First-principles data

Compound & System & Functional & Remark & Result \\
\hline
reaction Ru(C2H5)Cp(CO)2* → Ru(CH3CH)Cp(CO)2* + H* on Ru(10-11) & - & optB88-vdW//rev-vdW-DF2 & the same calculation in rev-vdW-DF2 missed its lab check; the barrier may be far too high, as the path may not begin at the reactant's lowest pose & reaction barrier measured from the adsorbed reactant 0.60 eV \\
the reaction NH3* → NH2* + H* on Ir(111) precovered with 1.9 hfac per nm² & 1.61 nm² cell, hfac: hexafluoroacetylacetonate & optB88-vdW//rev-vdW-DF2 & the same calculation in rev-vdW-DF2 missed its lab check on clean surfaces' barriers & reaction barrier measured from the adsorbed reactant 1.61 eV \\
Rh(CH2CHCH2)(CO)2* → Rh(CH2CHCH)(CO)2* + H* on Rh(211) precovered with 1.9 CH2CHCH2/nm² & A = 1.07 nm² & r2SCAN+rVV10//rev-vdW-DF2 & the same calculation in rev-vdW-DF2 missed its lab check on clean surfaces' barriers; the layer rearranges into a higher form than its reference, and a lower one may exist; the slab's lower magnetic state isn't used & reaction barrier measured from the adsorbed reactant 0.26 eV \\
H transfer to the surface, Mo((CH3)3CN)2(N(CH3)2)2* → Mo(CH3C(CH2)(CH3)N)((CH3)3CN)(N(CH3)2)2* + H*, on the (321) surface of molybdenum carrying 5.4 preadsorbed CO per nm² & A = 1.67 nm² & rev-vdW-DF2 & this method missed its lab check on clean surfaces' barriers & reaction barrier measured from the adsorbed reactant 0.61 eV; Ea,app (from the gas-phase reactant) -2.67 eV; coverage-induced shift of the transition-state energy from its clean-surface value, both relative to the gas phase 1.40 eV \\